Simulation summary

Q: What does HSE give for the (001) surface of Pt2Cu5 (C2/c) (6.8 Å film)?
A: The calculated E_gap is 0.00 eV.

Q: What does HISS give for a film, in (010) orientation, of Ru3Ga2Al (approximately 13 Å thick, {110} in cubic notation, with indium replacing the outermost gallium)?
A: The calculated E_gap is 0.00 eV.

Q: What does HISS give for Ca3Pd4Sn2 (C2/m)?
A: The calculated E_gap is 0.00 eV.

Task: estimate the HSE result for Cd2SSe (I41/amd).
Answer: calculated E_gap 0.66 eV

Task: estimate the GGA-PBEsol result for a film, in (100) orientation, of Y4Al2O (thickness t ≈ 11 Å (ordered-cell indices)).
Answer: calculated E_gap 0.00 eV

Task: estimate the GGA-PBEsol result for the (010) surface of CaSn2S5 (P-1) (12.8 Å film).
Answer: calculated E_gap 0.89 eV

Task: estimate the HSE result for the (10-10) facet of rubidium iron molybdate (RbFeMo2O8) (P-3) (thickness t = 4.9 Å) (remark: not the ground state).
Answer: calculated E_gap 3.36 eV

Task: estimate the TM result for the (11-20) facet of InGaTe (P3m1) (thickness t = 4.2 Å).
Answer: calculated E_gap 0.41 eV

Q: What does HSE12s give for the (110) surface of TaAu4 (I4/mmm) (4.1 Å film)?
A: The calculated E_gap is 0.00 eV.

Task: estimate the CAM-B3LYP result for lead metasilicate (PbSiO3) (Pm-3m).
Answer: calculated E_gap 6.10 eV

Q: What does HSE give for Rh2AgZn3 (P4/mmm)?
A: The calculated E_gap is 0.00 eV.

Task: estimate the r²SCAN result for Ni2GeSi (Pmc21).
Answer: calculated E_gap 0.00 eV

Q: What does optB88-vdW give for the (110) facet of tantalum diarsenide (TaAs2) (I4/mmm) (thickness t = 9.6 Å)?
A: The calculated E_gap is 0.00 eV.

Q: What does GGA-PBEsol give for La4OsRhFe2Si8 (Cm)?
A: The calculated E_gap is 0.00 eV.

Task: estimate the HSE result for BaSrTe2 (P4/mmm).
Answer: calculated E_gap 2.38 eV

Q: What does GGA-PBEsol give for the (110) facet of Hf2Zr3C2N3 (I4/mmm) (thickness t = 4.6 Å)?
A: The calculated E_gap is 0.00 eV.

Task: estimate the r²SCAN result for the (100) surface of Zr2PtSi2 (Immm) (3.8 Å film).
Answer: calculated E_gap 0.00 eV

Task: estimate the r²SCAN result for the (101) surface of Y5Au4Al (P4/mmm) (7.0 Å film).
Answer: calculated E_gap 0.00 eV

Q: What does B1WC give for Ba2SI2 (C2/m)?
A: The calculated E_gap is 3.72 eV.

Task: estimate the HSE result for the (100) facet of Mg2Pd (I4/mcm) (thickness t = 6.3 Å).
Answer: calculated E_gap 0.00 eV

Q: What does MS0 give for the (100) facet of LaIrGe2Si (I4mm) (thickness t = 8.8 Å)?
A: The calculated E_gap is 0.00 eV.

Q: What does HSE give for the (11-20) facet of dihafnium sulfide (Hf2S) (P-3m1) (thickness t = 6.8 Å)?
A: The calculated E_gap is 0.00 eV.

Task: estimate the HSE result for Cu2AlGaS4 (C2) (remark: doubtful: two programs disagree under PBEsol).
Answer: calculated E_gap 2.64 eV

Task: estimate the LDA result for the (010) surface of La3Ni2Ge2 (Immm) (8.6 Å film).
Answer: calculated E_gap 0.00 eV